Computed values

Compound, Symmetry, System, Theory, Remark, Result
reaction Ni(CH2CHCH)* → Ni* + CH2CHCH* on Ni/Si-terminated NiSi(010) (axes b < a < c), -, -, r2SCAN+rVV10//rev-vdW-DF2, this method puts whole depositions too far uphill, ΔE of reaction with adsorbates at infinite separation -0.20 eV
zinc-blende ZnS, F-43m, "S on Zn's site, charge +2, Cs symmetry, local vibrational mode: the 2nd highest of 3 found about its light atoms, mainly a stretch of S-S", r2SCAN, "the structure may be metastable in r2SCAN; the ground state's spin is unsure; the defect has a further local mode, which wasn't calculated; less sure, as it changed much with one k-point", mode kinetic energy fraction on the defect S 0.49; normalised kinetic energy distribution (KED) weight in the mode for a neighbouring S atom 2.12 Å away from the defect's S 0.47; angle between ⟨110⟩ and the displacement of the defect S atom 12 °
decomposition of surface-bound HCOOH to surface-bound HCOO and H on Mo(110) with 10.7 coadsorbed CO per nm², -, 1.12 nm² cell, harmonic transition-state theory on rev-vdW-DF2, this method missed its lab check on clean surfaces' barriers; any barrier to entering the layer is left out, "log10 of the reactive sticking coefficient at 300 °C, neglecting site blocking by the layer -4.6"
pristine p(2×2)-reconstructed Si(100) with buckled dimers, -, "C atom (bonded to 2 H, N and C; C-N 1.46 Å, C-C 1.53 Å; one of 2 alike) of intact adsorbed Hf(NEtMe)4, coverage 0.42 per nm²", r2SCAN ΔSCF on r2SCAN+rVV10 geometries, "its lab check passed, but had no case like this", BE(C 1s) relative to E_vac of the surface prior to adsorption (single-line experimental calibration) 290.58 eV
monoclinic ZrO2, P21/c, "niobium incorporated on the zirconium sublattice paired with silicon incorporated on the zirconium sublattice (Nb_Zr–Si_Zr), in its lowest form at each charge", DD-r2SCAN, not checked against measurements, "minimum eigenvalue of the elastic dipole tensor P(q = +1), electron chemical potential at the VBM (positive for a defect that expands the host) -22.5 eV; intermediate principal value of the elastic dipole tensor (positive = expansive) for charge state +1, Fermi level at the VBM -4.4 eV; maximum principal elastic dipole, charge +1, E_F − E_VBM = 0 (positive for expansion) -1.0 eV"
amorphous In-Zn oxide (In:Zn = 1:5), -, "Zn atom (bonded to 5 O; to 4 O without the defect; 2.96 Å from the defect) at an O vacancy with one H 4.0 Å away (charge -1; as H on metal; the missing O was bonded to 4 Zn; the metals nearest to the vacant site are In at 1.9 Å, Zn at 2.0 Å, Zn at 2.0 Å, Zn at 2.0 Å and In at 3.2 Å)", r2SCAN, "not checked against measurements; a learned potential made the glass; it may ionize in a larger cell; metals trap two of the electrons, and in HSE06 such forms are almost never as stable as charge +1; without the cell's charged background, about 0.2 eV higher per unit of positive charge; with the core hole its sign may differ", "initial-state Zn 1s core-level binding energy shift relative to the Zn average in the defect-free film -0.12 eV; ΔE_B(Zn 1s, initial state) with respect to the same site in the defect-free cell -0.24 eV"
ceria (CeO2), Fm-3m, iridium incorporated on the cerium sublattice (Ir_Ce), DD-RSH-CAM, this charge state isn't settled, "d_min(Ir–O), q = +2 1.81 angstrom; magnitude of the Ir displacement from its lattice site for defect charge +2 0.29 angstrom; d_min(Ir–O), q = 0 2.08 angstrom; magnitude of the Ir displacement from its lattice site for defect charge 0 0.00 angstrom; d_min(Ir–O), q = -1 1.88 angstrom; magnitude of the Ir displacement from its lattice site for defect charge -1 1.18 angstrom"
the first intermediate in the aqueous cleavage of the Si-O bond of Si(CH2CH2CF3)(OH)2-OSiH3 (a cluster model of a low-k film or a silane's monolayer) by HF with H3O⁺, -, "3 further explicit waters, etchant at 1 mol/L, its parts already together, associative path; at this point: adduct", ωB97M-V/SMD//B3LYP-D4, -, Wiberg bond index of the Si–O bond to the leaving group 0.72; q_IAO(central Si) 1.83 e; IAO partial charge of the leaving oxygen atom -1.01 e; WBI of the newly formed Si–F bond 0.51
rhombohedral Sb2Te3, R-3m, interstitial palladium (Pd_i), r2SCAN+rVV10, -, "d_min(Pd–Te), q = 0 2.84 angstrom"
reaction IrCp(CO)2* → Ir(cyclo[CCHCHCHCH])(CO)2* + H* on Ir(111) precovered with 7.4 O per nm², -, 1.61 nm² cell, harmonic transition-state theory on r2SCAN+rVV10//rev-vdW-DF2, "the same calculation in rev-vdW-DF2 missed its lab check on clean surfaces' barriers; the barrier may be far too high, as the path may not begin at the reactant's lowest pose; may be too fast, as any rise to the separated fragments isn't counted", "log10(k_1/s⁻¹), forward step, T = 200 °C -1.8; log10(k_1/s⁻¹), forward step, T = 300 °C 0.8; log10(k_1/s⁻¹), forward step, T = 400 °C 2.6; log10 of the reactive sticking coefficient at 300 °C, neglecting site blocking by the layer 0.0"
perovskite BaZrO3 with 1 Sc_Zr and 1 Ta_Zr substitutions in 8 formula units, -, "lowest arrangement found, stress-free, space group P2/m, pseudocubic axes a ≤ b ≤ c", LDA, the same calculation in PBEsol on the r2SCAN+rVV10 structure missed its lab check; its symmetry isn't settled, aa component of the electronic dielectric tensor 4.95; electronic dielectric constant ε_∞ along b 4.94; high-frequency dielectric constant along c 5.00
a CuInP2S6-type monolayer of CuGaP2S6, -, "in a form with the mobile ion in the middle plane, moved towards the phosphorus, on the polar form's lattice", r2SCAN, not checked against measurements, E − E_polar 272.52 meV per 10-atom cell
MgO, -, "fluorine incorporated on the oxygen sublattice paired with a missing magnesium atom (F_O–v_Mg), charge +1, spin 1, about Cs symmetry, nucleus: F with 5 Mg at 2.08 to 2.20 Å, part of the defect, 4.32 Å from the atom with the most spin", PBEsol on HSE06 geometries, "HSE06, which gave the structure, may spread the hole too far", net spin within the atom's Voronoi cell 0.000 electrons
hexagonal SiC, P63mc, "Li_i at the Si core of the vacancy-type Frank partial, 4H polytype, Burgers vector 1/4[0001], line along ⟨11-20⟩, fault plane (0001), lowest core structure found, one defect per 12.3 Å of line", r2SCAN, "this method missed its lab check in Si; the clean core has a lower form, which was corrected for", "dislocation binding energy for a Fermi level 0.57 eV above the valence band maximum, positive if attractive 1.43 eV; dislocation binding energy for a Fermi level 1.74 eV above the valence band maximum, positive if attractive 1.43 eV"
zinc-blende GaAs, F-43m, "interstitial Ru, net spin 1 μB at charge +1 and 2 μB at charge 0", HSE06 + one-dimensional multiphonon theory, "from an extrapolated curve; other routes probably dominate; such values missed their lab check badly, and real capture can be far faster", "direct multiphonon hole capture cross-section at 300 K, charge state 0 1.2e-21 cm²; direct multiphonon hole capture cross-section at 150 K, charge state 0 1.4e-23 cm²; direct multiphonon hole capture cross-section at 450 K, charge state 0 9.6e-21 cm²; direct multiphonon hole capture coefficient at 300 K for the defect in charge state 0 1.9e-14 cm³/s; local Arrhenius activation energy of the cross-section for capturing a hole at charge 0, near 300 K 0.15 eV"
β-Si3N4, -, "boron incorporated on the silicon sublattice paired with germanium incorporated on the silicon sublattice (B_Si–Ge_Si), charge 0, spin 1/2, about Cs symmetry, nucleus: Si with 4 N at 1.72 to 1.74 Å, 3.5 Å from the atom with the most spin, mean of 2 alike", r2SCAN on HSE06 geometries, the isotropic part lacks core polarization, Fermi-contact hyperfine coupling a for silicon-29 4.32 MHz; anisotropic HF interaction constant b for ²⁹Si (defined by A∥ = a + 2b) -0.40 MHz